Crystal & Space group & Functional & Bulk modulus [GPa] \\
\hline
Ti3NbAu2C2 & P3m1 & r2SCAN meta-GGA & 179 \\
cubic Bi1 Li1 Pt1 & F$\bar{4}$3m & r2SCAN meta-GGA & 78 \\
CuAu-I ordered InGaAs2 & P-4m2 & r2SCAN+rVV10 & 66 \\
monoclinic K1 Se3 V3 & P2$_1$/m & r2SCAN meta-GGA & 28 \\